Computed values

Crystal & Space group & Case & Theory & Remark & Result & experiment \\
\hline
AlYCl$_{6}$ & C2 & (001)-plane biaxial strain: -1% & r2SCAN+D3(BJ) & doubtful & direction-averaged hole mass m$_{h}$ (harmonic mean) 1.825 m_0 & - \\
Zn$_{2}$CdO$_{3}$ & P3m1 & (10$\bar{1}$0) in-plane biaxial strain of +2.25%, no out-of-plane cell relaxation & GGA-PBEsol & - & E$_{strain}$ 10.15 meV atom⁻¹; average in-plane stress (tensile positive) 6.060 GPa & - \\
K4Mg2SnSi & Amm2 & - & evGW@r2SCAN & - & calculated lowest direct band-gap energy E$_{dir}$ 1.022 eV & - \\
palmierite-type Nb$_{2}$Ba$_{3}$O$_{8}$ & - & - & TASK & - & direction-averaged hole mass m$_{h}$ (harmonic mean) 1.648 m_0 & - \\
AlAuS$_{2}$ & P4$_{2}$/m & - & r2SCAN meta-GGA & - & elastic modulus C$_{13}$ 8.72 GPa; elastic modulus C$_{33}$ 73.70 GPa; elastic modulus C$_{44}$ 7.00 GPa; ν$_{VRH}$ 0.236; longitudinal acoustic velocity (polycrystalline average) 2.246 km s⁻¹; S-wave velocity of the polycrystalline material 1.321 km s⁻¹ & - \\
C$_{6}$H$_{4}$BrNO$_{2}$ & P1 & at a pressure of 2 GPa & PBE0 & - & calculated band gap E$_{g}$ 4.68 eV & - \\
SnThTe$_{3}$ & P2$_{1}$/m & - & r2SCAN meta-GGA & - & direction-averaged hole mass m$_{h}$ (harmonic mean) 0.640 m_0; Hill-averaged shear modulus G$_{H}$ 22.49 GPa; VRH Young's modulus 54.88 GPa; ν$_{VRH}$ 0.220; longitudinal acoustic velocity (polycrystalline average) 2.990 km s⁻¹ & - \\
HfTiO4 & P-421m & -1.6% biaxial strain in the (001) plane & HSE06 hybrid DFT & - & calculated band gap E$_{g}$ 4.01 eV & HfTiO4 (orthorhombic, Pbcn): optical gap = 3.42 eV (nanostructure, nanocrystalline sputtered film, allowed indirect transition, optical transmission) \\